compound & symmetry & theory & theoretical density [g/cc] & mean NN distance [Å] & a-axis length [Å] & unit-cell parameter c [Å] & average distance from the Sc site to its 4 nearest neighbors [Å] \\
\hline
ScAsO$_{4}$ & I$\bar{4}$ & DFT (PBE) & 2.203 & 1.751 & 5.761 & 8.353 & 1.972 \\